Simulation summary

G0W0@ωB97X-D3(BJ)//ωB97X-D3(BJ) run on gaseous pyridine (remark: not checked against measurements) finished: IE of occupied level 11, numbered from the top with degenerate levels merged = 20.6 eV, IE of occupied level 12, numbered from the top with degenerate levels merged = 24.3 eV, IE of occupied level 13, numbered from the top with degenerate levels merged = 25.3 eV, IE of occupied level 14, numbered from the top with degenerate levels merged = 29.0 eV
DD-r2SCAN + one-dimensional multiphonon theory with HSE06 coupling run on beta-gallia (No. 12), defect pair of a C substitutional on O and H at an interstitial site, O site surrounded by 3 Ga atoms averaging 1.91 Å away, m_tot(q = +2) = 1 μB, m_tot(q = +1) = 0 μB, q = +1 not in its ground-state configuration (remark: it has rearranged away from the named sites; one charge is never the lowest (negative U); the host also self-traps holes; the repulsion is overstated; depends on where the coupling is taken; such values missed their lab check badly, and real capture can be far faster) finished: direct non-radiative multiphonon capture cross-section for holes at 300 K, defect initially in charge state +1 = 2.2e-22 cm²
rev-vdW-DF2 run on bare Ge(100), with buckled dimers (p(2×2)), band of the C-H stretch of CH3 bonded to N (the higher in wavenumber of 2 such; 2 modes per cell) at the reacting site after the step SiMe3(NMe2) → SiMe3* + NMe2*, 1.3 nm² cell (remark: the product may have lower forms) finished: intensity-weighted mean harmonic frequency = 2903 cm^-1
HSE06 run on nitrogen dangling bond with two Si neighbours and one Ga neighbour plus an added F atom, near the interface of Si3N4 grown on the polar faces of Al0.25Ga0.75N, interface 1, a-Si3N4 on the metal face of Al0.25Ga0.75N(0001), 1.3 Å into the Si3N4 (remark: one site in one model; the passivant also bonds to other atoms) finished: total spin magnetisation in charge state 0 = 0.00 μB, minimum bond length at the F atom (F–N bond), charge state 0 = 1.423 angstrom, IAO partial charge on F (charge state 0) = -0.15 e
PBEsol + harmonic transition-state theory on rescaled r2SCAN geometries and vibrations run on Mo (Im-3m), migration of the I interstitial, p(I2) = 1 bar, dilute-solution approximation, compound formation neglected (remark: not checked against measurements; the small cell strains the interstitial, raising its energy; the small cell strains the saddle, raising its energy) finished: log10 permeability in atoms/(m·s) at 100 °C = -130.8, log10 permeability in atoms/(m·s) at 400 °C = -65.1, log10 permeability in atoms/(m·s) at 800 °C = -34.6
HSE06 run on quartz (silicon(IV) oxide) (No. 154), defect pair of an Al substitutional on Si and a S substitutional on O, charge +2, spin 1/2, about C1 symmetry, nucleus: S with 1 O at 1.58 Å and 1 Si at 2.35 Å, part of the defect and with the most spin (remark: the isotropic part lacks core polarization) finished: smallest-magnitude principal component of A(³³S) = -42.3 MHz, ³³S A-tensor eigenvalue with the middle absolute value = -48.5 MHz, largest-magnitude principal component of A(³³S) = 197 MHz
HSE06-D3(BJ) on r2SCAN+rVV10 geometries run on PtSSe stacked AbC BaC on a ZrS2 layer, its Se side down and S side up (Se-Pt-S), stacking notation starts at the bottom, capitals mark anions, common in-plane lattice imposed on the layers (remark: not checked against measurements) finished: potential step (top vacuum minus bottom vacuum) = -859.4 mV
one-shot HSE06 on r2SCAN+rVV10 orbitals and geometries run on unsupported (100) slab of rutile TiO2 (space group P42/mnm) containing 6 cation layers, 2×2 surface unit cell, area 54 Å², HF adsorbed on both sides, 5 on each (remark: not checked against measurements; these methods wrongly put other TiO2 phases below rutile) finished: energy relative to bulk rutile (P42/mnm) and isolated HF at 0 K = -228.7 meV per cation